## CaCu5-type SrPt5, r2SCAN lattice parameters and atomic positions
r2SCAN + Boltzmann transport with a constant relaxation time results
remark: this method missed its lab check on Hall coefficients for a constant mean free path; the mean Hall coefficient's sign depends on the scattering that is assumed
ordinary Hall coefficient R0 at 295 K in a weak field parallel to a (negative for electron-like carriers): 0.518 ×10⁻¹⁰ m³/C
295 K low-field ordinary Hall coefficient (B along c, electrons negative, holes positive): 2.41 ×10⁻¹⁰ m³/C
directional mean of the ordinary Hall coefficient for ωcτ ≪ 1 at 295 K (RH < 0 for electrons): 1.15 ×10⁻¹⁰ m³/C

## ullmannite-type NiSbSe, r2SCAN lattice parameters and atomic positions
r2SCAN + Boltzmann transport with a constant mean free path results
remark: this method missed its lab check; the mean Hall coefficient's sign depends on the scattering that is assumed; the bands' parts of the mean Hall coefficient nearly cancel, so unequal scattering could change even its sign
ordinary low-field Hall coefficient RH at 295 K (negative for electrons): 3.33 ×10⁻¹⁰ m³/C

## W
r2SCAN + Boltzmann transport with electron-phonon scattering results
remark: this method missed its lab check on Hall coefficients for a constant mean free path
ordinary low-field Hall coefficient RH at 295 K (negative for electrons): 1.26 ×10⁻¹⁰ m³/C
μ_Hall (T = 295 K, e-ph scattering only): 26 cm² V⁻¹ s⁻¹

## Y2Cu2In in P4/mbm, No. 127, r2SCAN lattice parameters and atomic positions
r2SCAN + Boltzmann transport with a constant mean free path results
remark: this method missed its lab check
ordinary Hall coefficient R0 at 295 K in a weak field parallel to a (negative for electron-like carriers): 0.887 ×10⁻¹⁰ m³/C
295 K low-field ordinary Hall coefficient (B along c, electrons negative, holes positive): 2.05 ×10⁻¹⁰ m³/C
directional mean of the ordinary Hall coefficient for ωcτ ≪ 1 at 295 K (RH < 0 for electrons): 1.27 ×10⁻¹⁰ m³/C